Calculated properties

Compound & Space group & Method & Remark & Result \\
\hline
Cu₂LiPSe₄ & I4̄2m, tetragonal & vdW-DF-cx & without LO-TO splitting & highest zone-center phonon frequency 366 cm-1 \\
FeNbW & Imma, orthorhombic & PBEsol+SOC & - & density of states within about 0.2 eV of the Fermi level 1.106 states/eV per atom; largest spin moment on one atom 1.111 μB; largest orbital moment on one atom, in size 0.128 μB \\